First-principles data

Task: estimate the RPBE on rescaled PBEsol geometries result for a freestanding [110]-oriented nanowire, 0.93 nm in diameter, of CoAl [Pm-3m] (Al12Co12 per period, 24 atoms in total).
Answer: largest atomic magnetic moment 1.20 μB, lowest atomic magnetic moment (negative if opposed to the largest) -0.03 μB and net sum of the atomic magnetic moments (per 24-atom cell) 7.42 μB

Q: What does r²SCAN give for a freestanding 1.05 nm (100) film of IrAl [Pm-3m] (7-atomic-layer slab with two Al-terminated surfaces) (remark: magnetic here, unlike the bulk, perhaps spuriously)?
A: The largest atomic magnetic moment is 0.19 μB, the lowest atomic magnetic moment (negative if opposed to the largest) is 0.00 μB and the net sum of the atomic magnetic moments (per 7-atom cell) is 0.71 μB.